Calculated properties

Compound & Space group & Theory & Remark & net magnetic moment μ [μB/atom] \\
\hline
Zr3Cu4Si4 & Immm & PBE & - & 0.00 \\
ZrIr3B2 & P6/mmm & PBE & - & 0.00 \\
KNa$_{5}$O$_{3}$ & P$\bar{3}$m1, trigonal & r2SCAN & - & 0.00 \\
MgRu$_{5}$Sn$_{4}$ & R$\bar{3}$m, rhombohedral & r2SCAN & - & 0.00 \\
Pr2FeAlO6 & I4/mmm & r2SCAN & 4f moments left out & 0.00 \\
plumbous oxide & P$\bar{1}$, triclinic & r2SCAN+rVV10 & - & 0.00 \\
Lu$_{3}$Au$_{2}$Al$_{4}$ & P$\bar{6}$2m, hexagonal & r2SCAN & - & 0.00 \\
sodium azide & Pnnm, orthorhombic & HSE06 & - & 0.00 \\
KCr$_{5}$Te$_{8}$ & C2/m, monoclinic & PBE & - & 0.21 \\
LiAgS & Fddd, orthorhombic & r2SCAN+rVV10 & - & 0.00 \\
CaNi$_{5}$ & P6/mmm, hexagonal & r2SCAN & - & 0.42 \\
Li$_{2}$Mg$_{2}$GeO$_{5}$ & P2$_{1}$, monoclinic & r2SCAN & - & 0.00 \\
Ir$_{2}$CoSi & Pnma, orthorhombic & r2SCAN & - & 0.00 \\
LiCrSnO$_{4}$ & Imma, orthorhombic & r2SCAN & - & 0.00 \\
PdClF & P2$_{1}$, monoclinic & r2SCAN+rVV10 & - & 0.00 \\
rhodium monotelluride & P$\bar{3}$m1, trigonal & r2SCAN+D4 & - & 0.00 \\